Simulation summary

HSE06 run on AsGa, Cu-for-Ga substitution paired with a Si-for-Ga substitution, ground-state structure at each charge state q finished: defect relaxation volume for q = 0 = -8.6 Å³, biaxial strain coefficient of the defect formation energy ((001) plane, tensile positive), lowest value over all orientations, charge state 0 = 30 meV/%, biaxial strain coefficient of the defect formation energy ((001) plane, tensile positive), highest value over all orientations, charge state 0 = 72 meV/%, strain sensitivity of the defect formation energy under [110] uniaxial tensile stress, signed minimum over orientations (q = 0) = 1 meV/%, rate of change of the formation energy with uniaxial-stress tensile strain along [110], q = 0, highest value over orientations = 70 meV/%
HSE06 run on wurtzite AlN (space group P63mc), Sc on Al's site next to Si on Al's site, in its lowest form at each charge (remark: not checked against measurements) finished: relaxation volume at charge +1, Fermi level at the top of the valence band = 3.4 Å³, relaxation volume at charge +1, Fermi level at the bottom of the conduction band = 10.4 Å³, change in formation energy per unit tensile biaxial strain in the (001) plane for charge state +1 with the Fermi level at the valence band maximum = -16 meV/%, lowest slope of formation energy vs. tensile strain among defect orientations, uniaxial stress along [100], charge +1, Fermi level at the valence band maximum = -22 meV/%, max. dE_f/dε over orientations (uniaxial stress ∥ [100], tensile ε > 0, q = +1, E_F = E_VBM) = 3 meV/%
r2SCAN run on NTa (space group #189), B_i diffusion, B substitutional on a N site by kick-out in the ground state, highest saddle of [001] migration, B coordinated by 1 N, host N atoms off their lattice sites (remark: rough, from a coarse k-mesh) finished: relaxation volume ΔV_rel = 11.2 Å³
HSE06 run on AlAs, Te-for-As substitution paired with a missing Al atom, ground-state structure at each charge state q (remark: not checked against measurements) finished: relaxation volume at charge -2, Fermi level at the top of the valence band = -2.6 Å³, relaxation volume at charge -2, Fermi level at the bottom of the conduction band = 4.3 Å³, change in formation energy per unit tensile biaxial strain in the (001) plane for charge state -2 with the Fermi level at the valence band maximum = 13 meV/%, lowest slope of formation energy vs. tensile strain among defect orientations, uniaxial stress along [110], charge -2, Fermi level at the valence band maximum = 0 meV/%, max. dE_f/dε over orientations (uniaxial stress ∥ [110], tensile ε > 0, q = -2, E_F = E_VBM) = 13 meV/%